SiGe [P3m1, trigonal] by Tersoff (force field) → volume 21 Å³ per atom
LaPt2Ga [R-3m, rhombohedral] by vdW-DF2 → volume 23 Å³ per atom
Mg2ZnO3 [I4/mmm], +1.2% uniaxial strain along [110] by DFT-r2SCAN → volume 9 Å³ per atom
Cd6ZnTe7 [R3m, rhombohedral] by DFT (LDA) → volume 33 Å³ per atom
Ca2LaY [P4mm] by DFT-r2SCAN → volume 39 Å³ per atom
Cd4SSe2Te [P-4m2, tetragonal], at 4 GPa by DFT-r2SCAN → volume 27 Å³ per atom
MoAs [P-6m2] by DFT-PBEsol → volume 16 Å³ per atom
VRu5 [Cmmm, orthorhombic] by DFT-r2SCAN → volume 14 Å³ per atom
W2IrRh [P4/mmm, tetragonal] by HSEsol → volume 14 Å³ per atom
LiTaRuSi [F-43m] by DFT-PBEsol → volume 13 Å³ per atom
MgRh2In [P4/mmm] by PET-OMat-S (machine-learned potential) → volume 16 Å³ per atom
Cs3H2F [Immm, orthorhombic] by DFT-PBEsol → volume 29 Å³ per atom
PdSiSO2 [Pmma, orthorhombic], at 4 GPa by r²SCAN+rVV10 → volume 11 Å³ per atom
chalcopyrite ZnSiAs2 by DFT-HSE06 → volume 22 Å³ per atom
Y4NS3 [Cmmm] by DFT (LDA) → volume 18 Å³ per atom
Mg3CdO4 [Pmmm], +0.75% uniaxial strain along [100] by DFT-PBEsol → volume 10 Å³ per atom
MnFeNiGa [F-43m] by DFT (LDA) → volume 11 Å³ per atom
CaIrRhO6 [P312, trigonal] by DFT-PBEsol → volume 13 Å³ per atom
NbRh2Al3 [P4/mmm, tetragonal] by DFT-r2SCAN → volume 14 Å³ per atom
AuGaSe2 [P4_2/m, tetragonal], (110) biaxial strain, ε = +1% by PET-OMat-S (machine-learned potential) → volume 35 Å³ per atom
GaAl3N4 [Amm2, orthorhombic], (001) biaxial strain, ε = -1.5% by PET-OMAD-S (machine-learned potential) → volume 11 Å³ per atom
CaPb2SnTe4 [P4/mmm, tetragonal], (001) biaxial strain, ε = -1.2% by DFT (LDA) → volume 31 Å³ per atom
Sc2Al3 [P4/m, tetragonal] by HISS+SOC → volume 19 Å³ per atom
LaCoIrGe2 [I-4m2, tetragonal] by DFT-HSE06 → volume 18 Å³ per atom
ScGeIO6 [P312] by DFT-r2SCAN → volume 13 Å³ per atom
VNbMoP3 [R3, rhombohedral], (0001) biaxial strain, ε = -0.8% by DFT-HSE06 → volume 14 Å³ per atom
Sr2Hf3S8 [C2/m, monoclinic], at 4 GPa by DFT-r2SCAN → volume 24 Å³ per atom
HfGaS [P4/nmm, tetragonal] by DFT-PBEsol → volume 17 Å³ per atom
Cu2GeTe3 [Imm2], +1% biaxial strain in the (010) plane by DFT-PBEsol → volume 26 Å³ per atom
WCu [P63/mmc] by TM → volume 15 Å³ per atom
V2W [I4/mmm, tetragonal] by DFT-PBEsol → volume 14 Å³ per atom
ZrPtSe2Te2 [Pm, monoclinic] by r²SCAN+D3(BJ) → volume 26 Å³ per atom